Calculated properties

calcium ferrite-type CaAl2O4 (space group Pnma), (101) surface, against: GaN
functional: band alignment (HSE06, as a correction to r²SCAN)
remark: about 3.1 eV less on a face of like energy
limiting energy barrier from GaN at the lowest-energy facet with the HSE06 hybrid functional: 1.39 eV